Computed values

Formula, Case, Method, Remark, Result
perovskite BaZrO3 with 1 Sc and 1 Nb both substituting for Zr per 8 formula units, "lowest-energy ordering found, zero-stress cell, space group C2/m, pseudocubic lattice parameters a ≤ b ≤ c, single domain at 0 K under fixed strain", DFT-PBEsol, not checked against measurements, ΔD/(ε_0 ΔE) along c between E = ±1 MV/cm 75.4; induced polarization along c at 1 MV/cm 6.59 μC/cm2; ESD at 1 MV/cm along c 3.15 J/cm³
β-Si3N4, "missing N atom paired with Hf at the Si position (V_N–Hf_Si), energetically preferred configuration in each charge state", DFT-r2SCAN, not checked against measurements, "algebraically smallest eigenvalue of P_ij, the elastic dipole tensor, in the -1 charge state with E_F at the valence-band edge (positive if the crystal expands) 10.0 eV; P_2 (principal elastic dipole components ordered P_1 ≤ P_2 ≤ P_3, positive = expansive), q = -1, E_F = E_VBM 13.1 eV; maximum principal elastic dipole, charge -1, E_F − E_VBM = 0 (positive for expansion) 18.3 eV"